{"compound": "A15 AlNb3", "system": "Re_Al center, 1 out of 8", "method": "HISS", "density of states within about 0.4 eV of the Fermi level [states/eV per atom]": 0.860}
{"compound": "triclinic Al2Au8Mg", "space_group": "P-1, triclinic", "system": "Ga_Al center, 1 out of 6", "method": "DFT (PBEsol)", "density of states within about 0.4 eV of the Fermi level [states/eV per atom]": 0.246}
{"compound": "monoclinic Ga9Ir2", "space_group": "Pc, monoclinic", "system": "Zn_Ga center (site 4 of 9), 1 out of 36", "method": "vdW-DF-cx", "density of states within about 0.4 eV of the Fermi level [states/eV per atom]": 0.225}
{"compound": "trigonal Ga2Mo3VC2", "space_group": "P3m1, trigonal", "system": "Mo_V⁰ center, supercell of 32 atoms", "method": "HSE06 hybrid DFT", "density of states within about 0.4 eV of the Fermi level [states/eV per atom]": 0.443}
{"compound": "orthorhombic Sn2Cu5Ag", "space_group": "Pmm2, orthorhombic", "system": "Sb_Sn center (site 2 of 2), 12.5% Sb doping", "method": "DFT (PBEsol)", "density of states within about 0.4 eV of the Fermi level [states/eV per atom]": 0.247}
{"compound": "orthorhombic Al3Ni5", "space_group": "Cmmm, orthorhombic", "system": "Pt_Ni center (next to 6 Al and 7 Ni), 1 out of 20", "method": "DFT (PBEsol)", "density of states within about 0.4 eV of the Fermi level [states/eV per atom]": 0.445}
{"compound": "tetragonal Nb2Ge", "space_group": "I4/mcm, tetragonal", "system": "V_Ge⁰ center, supercell of 24 atoms", "method": "r2SCAN meta-GGA", "density of states within about 0.4 eV of the Fermi level [states/eV per atom]": 0.733}
{"compound": "trigonal SnGe2Si5", "space_group": "P3m1, trigonal", "method": "DFT (PBEsol)", "density of states within about 0.4 eV of the Fermi level [states/eV per atom]": 0.130}
{"compound": "D022 Al3Ti", "space_group": "I4/mmm, tetragonal", "system": "Mn_Al center (site 1 of 2), 1 out of 27", "method": "DFT (PBEsol)", "density of states within about 0.4 eV of the Fermi level [states/eV per atom]": 0.540, "spin polarisation near the Fermi level [%]": 7.05, "net spin moment of the cell [μB]": 2.905, "largest spin moment on one atom [μB]": 2.961}
{"compound": "Mg4NiCu", "space_group": "P4/mcc", "system": "Li substituting for Mg, 12.5% Li", "method": "r2SCAN meta-GGA", "density of states within about 0.4 eV of the Fermi level [states/eV per atom]": 0.378}
{"compound": "YAg6Al4", "space_group": "P-6m2", "system": "In substituting for Ag (11-fold site), 1 in 18", "method": "mBEEF", "remark": "doubtful", "density of states within about 0.4 eV of the Fermi level [states/eV per atom]": 0.269}
{"compound": "Ba2Rh5Ge4", "space_group": "Fmmm", "system": "neutral Rh-on-Ge antisite, 33-atom cell", "method": "r2SCAN meta-GGA", "density of states within about 0.4 eV of the Fermi level [states/eV per atom]": 0.414}
{"compound": "CoAgAl3", "space_group": "P3m1", "system": "Sn substituting for Al (8-fold site), 1 in 18", "method": "r²SCAN+SOC", "density of states within about 0.4 eV of the Fermi level [states/eV per atom]": 0.275}
{"compound": "tetragonal SnFe6Si", "space_group": "P4/mmm, tetragonal", "system": "Sb_Sn center, 1 out of 4", "method": "DFT-LDA", "density of states within about 0.4 eV of the Fermi level [states/eV per atom]": 1.054, "spin polarisation near the Fermi level [%]": -8.36, "net spin moment of the cell [μB]": 40.76, "largest spin moment on one atom [μB]": 2.543}
{"compound": "monoclinic Ga8Pt5NiSr2", "space_group": "Cm, monoclinic", "system": "intermediate defect pair", "method": "r²SCAN+rVV10", "density of states within about 0.4 eV of the Fermi level [states/eV per atom]": 0.413}
{"compound": "monoclinic Mo2Nb2S3Se5", "space_group": "Cm, monoclinic", "system": "P_Se center (site 1 of 5), 1 out of 15", "method": "rev-vdW-DF2", "density of states within about 0.4 eV of the Fermi level [states/eV per atom]": 0.457}
{"compound": "hexagonal Co7V", "space_group": "P-6m2, hexagonal", "system": "neutral vanadium on the cobalt site (site 2 of 3), supercell of 24 atoms", "method": "DFT (PBEsol)", "remark": "doubtful", "density of states within about 0.4 eV of the Fermi level [states/eV per atom]": 1.184, "spin polarisation near the Fermi level [%]": -12.34, "net spin moment of the cell [μB]": 16.62, "largest spin moment on one atom [μB]": 1.413}
{"compound": "triclinic GaIn3NAs3", "space_group": "P1, triclinic", "system": "Si_Ga center, 1 out of 4", "method": "HSE12", "density of states within about 0.4 eV of the Fermi level [states/eV per atom]": 0.074}
{"compound": "monoclinic Pt2Hf2Se5Te3", "space_group": "Pm, monoclinic", "system": "Sb_Se center (site 3 of 5), 1 out of 10", "method": "DFT-LDA", "density of states within about 0.4 eV of the Fermi level [states/eV per atom]": 0.288}
{"compound": "monoclinic Sn4S7Te", "space_group": "Pm, monoclinic", "system": "In_Sn center (site 2 of 4), 25% In doping", "method": "optB88-vdW", "remark": "doubtful: the average over energy may be far from the value at the Fermi level itself, and can even change the other way", "density of states within about 0.4 eV of the Fermi level [states/eV per atom]": 0.250}
{"compound": "Cr2B", "space_group": "I4/mcm", "system": "Te substituting for B, 1 in 8", "method": "DFT (PBEsol)", "density of states within about 0.4 eV of the Fermi level [states/eV per atom]": 0.922}
{"compound": "AuInSn", "space_group": "P42/mmc", "system": "Ge substituting for Sn, 25% Ge", "method": "DFT (PBEsol)", "density of states within about 0.4 eV of the Fermi level [states/eV per atom]": 0.360}
{"compound": "hexagonal SnTi4SiN2", "space_group": "P-6m2, hexagonal", "system": "Cl_N center, 1 out of 8", "method": "r2SCAN meta-GGA", "density of states within about 0.4 eV of the Fermi level [states/eV per atom]": 0.621}
{"compound": "cubic Pd7Y", "space_group": "Fm-3m, cubic", "system": "Ca_Y center, 1 out of 4", "method": "r2SCAN meta-GGA", "density of states within about 0.4 eV of the Fermi level [states/eV per atom]": 1.052}